* YNiF6 (P-1): r2SCAN+U average nickel spin moment with its induced spin polarisation included 1 μB